a Fm-3m Rh2P(110)/Pmc21 AlGaN2(100) [wurtzite (11-20)] stack was studied in r2SCAN+rVV10, where its minimum interfacial distance equals 2.11 angstrom and its interfacial dipole energy equals 0.354 eV. a P42/mnm Bi2MgO6(110)/P41212 SiO2(100) stack was studied in r2SCAN+rVV10, where its minimum interfacial distance equals 1.65 angstrom. a Pm-3m HfIr3(111)/4H SiC(11-20) stack was studied in r2SCAN+rVV10, where its minimum interfacial distance equals 2.23 angstrom and its interfacial dipole energy equals 0.209 eV. a Pnma CoB(210)/Pnma MoO3(100) stack was studied in r2SCAN+rVV10, where its minimum interfacial distance equals 1.82 angstrom and its interfacial dipole energy equals -1.24 eV. Within r2SCAN+rVV10, a Pm-3m HfRu(100)/P4/nmm WO3(001) stack is found to have a minimum interfacial distance of 1.97 angstrom and an interfacial dipole energy of -1.94 eV. an I4/mcm Ta2Si(101)/Fm-3m Mg2Ge(111) stack was studied in r2SCAN+rVV10, where its minimum interfacial distance equals 2.61 angstrom and its interfacial dipole energy equals 1.04 eV. a P63mc AlN(10-10)/P3221 SiO2(10-10) stack, lattice match 2 was studied in r2SCAN+rVV10, where its minimum interfacial distance equals 1.72 angstrom. a Fm-3m Pd(100)/C2/m Ga2O3(100) stack, lattice match 2 was studied in r2SCAN+rVV10, where its minimum interfacial distance equals 2.31 angstrom and its interfacial dipole energy equals 0.435 eV. Within r2SCAN+rVV10, a Fd-3m Ti2C(111)/Pmc21 AlGaN2(010) [wurtzite (10-10)] stack is found to have a minimum interfacial distance of 1.97 angstrom and an interfacial dipole energy of 0.440 eV. Within r2SCAN+rVV10, Fd-3m YNi2(111) on P63/mmc BN(0001) is found to have a minimum interfacial distance of 2.05 angstrom and an interfacial dipole energy of 1.09 eV. Within r2SCAN+rVV10, a Pm-3m MgAu(111)/P63/mmc BN(0001) stack is found to have a minimum interfacial distance of 3.14 angstrom and an interfacial dipole energy of 0.717 eV. Within r2SCAN+rVV10, a Fm-3m NiSi2(111)/R3m InGaZnO4(11-20) stack is found to have a minimum interfacial distance of 1.68 angstrom and an interfacial dipole energy of 0.569 eV. Within r2SCAN+rVV10, a Fm-3m LiF(100)/Fd-3m CoCr2O4(100) stack is found to have a minimum interfacial distance of 1.98 angstrom and an interfacial dipole energy of -1.04 eV. Within r2SCAN+rVV10, P6222 TaGe2(10-10) on P21/c HfO2(10-1) is found to have a minimum interfacial distance of 1.93 angstrom and an interfacial dipole energy of 0.518 eV. Within r2SCAN+rVV10, a Fm-3m Au(111)/Fm-3m BaF2(111) stack is found to have a minimum interfacial distance of 2.59 angstrom and an interfacial dipole energy of 0.765 eV. a P63/mmc InGaO3(0001)/Fd-3m C(111) stack was studied in r2SCAN+rVV10, where its minimum interfacial distance equals 1.39 angstrom. Within r2SCAN+rVV10, a P63/mmc Ti2AlN(0001)/Fm-3m Li3Sb(111) stack is found to have a minimum interfacial distance of 2.76 angstrom and an interfacial dipole energy of 2.91 eV. Pmmn RuB2(100) on C2/c Y2SiO5(11-1) was studied in r2SCAN+rVV10, where its minimum interfacial distance equals 1.40 angstrom and its interfacial dipole energy equals 2.50 eV. P63/mmc C(0001) on Fm-3m K2O(111) was studied in r2SCAN+rVV10, where its minimum interfacial distance equals 3.06 angstrom and its interfacial dipole energy equals 2.35 eV. an I4/mmm La2BiO2(101)/Fm-3m Rb2O(111) stack, lattice match 2 was studied in r2SCAN+rVV10, where its minimum interfacial distance equals 2.18 angstrom and its interfacial dipole energy equals 1.14 eV. Within r2SCAN+rVV10, a Cmc21 MoP2(010)/P63mc AlN(10-10) stack is found to have a minimum interfacial distance of 1.74 angstrom and an interfacial dipole energy of 2.04 eV. a Pm-3m SrMg(110)/C2/c GdNbO4(110) stack was studied in r2SCAN+rVV10, where its minimum interfacial distance equals 2.41 angstrom and its interfacial dipole energy equals 1.56 eV. a P63/mmc Zr2InN(0001)/Pm-3m KTaO3(100) stack was studied in r2SCAN+rVV10, where its minimum interfacial distance equals 2.07 angstrom and its interfacial dipole energy equals 2.64 eV. a P-3m1 Ti2O(01-11)/Pmc21 AlGaN2(010) [wurtzite (10-10)] stack was studied in r2SCAN+rVV10, where its minimum interfacial distance equals 1.99 angstrom and its interfacial dipole energy equals -0.494 eV. Within r2SCAN+rVV10, P42/mnm IrO2(101) on R-3c LaAlO3(10-11), fit 3 is found to have a minimum interfacial distance of 2.02 angstrom and an interfacial dipole energy of 2.15 eV. Within r2SCAN+rVV10, an I4/mmm Pt2Si(101)/P63mc InN(10-10) stack is found to have a minimum interfacial distance of 1.75 angstrom and an interfacial dipole energy of 0.306 eV. Within r2SCAN+rVV10, a P63/mmc NiSb(0001)/P-3m1 MgBr2(0001) stack is found to have a minimum interfacial distance of 2.38 angstrom and an interfacial dipole energy of 1.78 eV. Within r2SCAN+rVV10, a P6222 NbSi2(10-10)/Pnma Na2S5(110) stack is found to have a minimum interfacial distance of 2.14 angstrom and an interfacial dipole energy of -0.0890 eV. a P63/mmc Mg(10-10)/Pmc21 AlGaN2(010) [wurtzite (10-10)] stack, lattice match 3 was studied in r2SCAN+rVV10, where its minimum interfacial distance equals 2.01 angstrom and its interfacial dipole energy equals -0.938 eV. Within r2SCAN+rVV10, a Fm-3m Ir(100)/Pnma Sb2S3(100) stack is found to have a minimum interfacial distance of 2.25 angstrom and an interfacial dipole energy of 0.753 eV. Pbam Ru5Si3(110) on Fd-3m Ge(110) was studied in r2SCAN+rVV10, where its minimum interfacial distance equals 2.44 angstrom and its interfacial dipole energy equals 0.218 eV. an Im-3m Fe(110)/Fd-3m ZnAl2O4(110) stack, lattice match 2 was studied in r2SCAN+rVV10, where its minimum interfacial distance equals 1.96 angstrom and its interfacial dipole energy equals 0.174 eV.